Computed values

Task: estimate the r2SCAN+rVV10 shifted to the HSE06 gap result for Cs1 Cu2 Sc3 Te6 (#12).
Answer: calculated absorption onset energy minus bandgap 0.52 eV, absorption threshold for vertical transitions at α = 10 μm⁻¹ 1.78 eV, coefficient of direct absorption for 589 nm light 25 per μm and maximum theoretical PV efficiency for a 0.5-micrometer-thick absorber (direct absorption only) 13.6 %